Calculated properties

Within DFT (PBEsol), IrIn2 (space group C2/m) (+4.5% biaxial strain in the (001) plane, other dimensions held) is found to have a lowest optical phonon at the zone centre (negative if imaginary) of 74.67 cm⁻¹.
Within MACE-MPA-0 (machine-learned potential), ordered In0.5Al0.5Sb0.25As0.75 (space group P-4m2) ([001] axis strained uniaxially by +1.5%) is found to have a lowest optical phonon at the zone centre (negative if imaginary) of 41.78 cm⁻¹.
Ca2AsF (space group Pmmn) was studied in DFT (r2SCAN), where its lowest optical phonon at the zone centre (negative if imaginary) equals 82.56 cm⁻¹, its mean lattice thermal conductivity at 300 K equals 5.145 W/(m K) and its mean lattice thermal conductivity at 300 K with a single isotope of each element equals 5.185 W/(m K).
CsCl-type PdLi (space group Pm-3m) ((111) biaxial strain, ε = +3%) was studied in DFT (LDA), where its lowest optical phonon at the zone centre (negative if imaginary) equals 363.6 cm⁻¹.
Within DFT (r2SCAN), Al5In2As6Sb (space group R3m) ((0001) biaxial strain, ε = -2.25%) is found to have a lowest optical phonon at the zone centre (negative if imaginary) of 27.02 cm⁻¹.
Within sX-LDA, hexagonal cadmium telluride ([0001] axis strained uniaxially by +1%) is found to have a lowest optical phonon at the zone centre (negative if imaginary) of 30.58 cm⁻¹.
NbZrN2 (space group P4/mmm) was studied in optB88-vdW, where its lowest optical phonon at the zone centre (negative if imaginary) equals 153.0 cm⁻¹.
SbSeI (space group P3m1) was studied in r2SCAN+D3(BJ), where its lowest optical phonon at the zone centre (negative if imaginary) equals 68.65 cm⁻¹, its mean lattice thermal conductivity at 300 K equals 1.826 W/(m K), its lattice thermal conductivity across the c axis at 300 K equals 2.381 W/(m K) and its mean lattice thermal conductivity at 300 K with a single isotope of each element equals 1.829 W/(m K).
PbNi2O4 (space group Fd-3m) was studied in DFT (r2SCAN), where its lowest optical phonon at the zone centre (negative if imaginary) equals 103.5 cm⁻¹.
AgRbAsCl6 (space group C2) (using the KAgAsCl6 cell parameters) was studied in DFT (PBEsol), where its lowest optical phonon at the zone centre (negative if imaginary) equals 16.24 cm⁻¹.
ordered In0.6Ga0.4P0.8Sb0.2 (space group R3m) was studied in DFT (PBEsol), where its lowest optical phonon at the zone centre (negative if imaginary) equals 26.83 cm⁻¹.
Within PET-OMAD-S (machine-learned potential), distrontium cuprate (Sr2CuO3) (space group Immm) ((010) biaxial strain, ε = -1%) is found to have a lowest optical phonon at the zone centre (negative if imaginary) of 119.7 cm⁻¹.
Within Stillinger-Weber (force field), Cd3Zn3S2Te4 (space group P3m1) (+3.38% shear strain between [1-100] and [0001]) is found to have a lowest optical phonon at the zone centre (negative if imaginary) of 30.26 cm⁻¹.
Ge2Y2S5 (space group P-3m1) was studied in rVV10, where its lowest optical phonon at the zone centre (negative if imaginary) equals -79.08 cm⁻¹.
Within PET-OMat-S (machine-learned potential), ordered Cs0.5K0.5InO (space group Cm) ([001]–[010] shear strain: +3.6%) is found to have a lowest optical phonon at the zone centre (negative if imaginary) of 49.08 cm⁻¹.
InPd3 (space group Pm-3m) ([001] axis strained uniaxially by +2%) was studied in DFT (r2SCAN), where its lowest optical phonon at the zone centre (negative if imaginary) equals 113.4 cm⁻¹.